Simulation summary

HSE06 ΔSCF on r2SCAN geometries predicts that the N$_{\mathrm{O}}$–Cu$_{\mathrm{i}}$ pair in monoclinic hafnia (charge 0, on the O site with 4 Hf at 2.14 to 2.25 Å, atom: Cu with 3 O at 1.90 to 2.40 Å, 1 N at 1.92 Å and 5 Hf at 2.56 to 2.83 Å, part of the defect) (remark: such values missed their lab check, which had only other elements) has a Cu 2p binding energy minus that of copper substituting for hafnium in charge state -3 of 3.15 eV.